Computed values

[r²SCAN] a-InGaZnO4 at a low density of 5.53 g/cm³, O atom (bonded to 1 In, 2 Ga and 1 Zn; 2.70 Å from the defect) at interstitial H (charge +1; as a hydroxyl; nearest metals Zn at 2.3 Å, Ga at 2.4 Å, Zn at 2.8 Å, Zn at 2.9 Å and Zn at 3.1 Å) (remark: not checked against measurements; a learned potential made the glass; without the cell's charged background, about 0.2 eV higher per unit of positive charge; with the core hole its sign may differ): O 1s BE shift (initial state only) vs. mean O BE of the defect-free film = 0.43 eV, initial-state O 1s core-level binding energy shift relative to the same atom in the defect-free structure = 0.08 eV
[HSE] Si, F_i–Zn_Si pair, charge 0, spin 1/2, about Cs symmetry, nucleus: F with 1 Si at 1.65 Å and 1 Zn at 2.07 Å, part of the defect, 2.89 Å from the atom with the most spin (remark: in a test radical the isotropic part was over 25% off the all-electron value): smallest-magnitude ¹⁹F HFC tensor principal component = 45.7 MHz, middle-magnitude ¹⁹F HFC tensor principal component = 48.0 MHz, largest-magnitude ¹⁹F HFC tensor principal component = 88.0 MHz, core-polarisation correction to a_iso(¹⁹F) = -8.20 MHz
[transition-state theory on HSE06-D3(BJ)//r2SCAN+rVV10] methylated amorphous SiO2 (a model of SiOCH), with 2.8 Si-CH3 and 1.4 OH per nm², reaction C-H* + RuO4 → C-(RuO4·H)* at a full inhibitor layer of butanoic acid (bound by nPrCOOH + OH* → C4H7O2* + H2O; 0.7 per nm²), 1.45 nm² cell, gas at 10 Pa (remark: not checked against measurements; one patch of a glass that a learned potential made; the slab may have a lower form; with estimated vibrations): base-10 logarithm of the unimolecular rate constant from the adsorbed state in s⁻¹ at 250 °C = 1.6
[transition-state theory on ωB97M-V//r2SCAN+rVV10] a-Si3N4 slab terminated by NH2 (4.3 nm⁻²) and NH (4.3 nm⁻²), reaction Ru(tmm)(CO)3 → Ru(tmm)(CO)2* + CO (Ru(tmm)(CO)3 = tricarbonyl(trimethylenemethane)ruthenium) at a full inhibitor layer of butyltrihydroxysilane (bound by Si(nBu)(OH)3 + NH2* → SiC4H11O3* + NH3; 3.4 per nm²), less one molecule per cell,, 1.16 nm² supercell, gas pressure 10 Pa (remark: not checked against measurements; its edge-sharing tetrahedra may be unusually reactive; one patch of a glass that a learned potential made; the reference layer relaxed to a lower form; the slab has a lower form; with estimated vibrations): log₁₀ of the net reaction rate per surface site (s⁻¹) at 150 °C, side reactions ignored = -15.2, log₁₀ of the net reaction rate per surface site (s⁻¹) at 250 °C, side reactions ignored = -12.3, log₁₀ of the net reaction rate per surface site (s⁻¹) at 350 °C, side reactions ignored = -10.4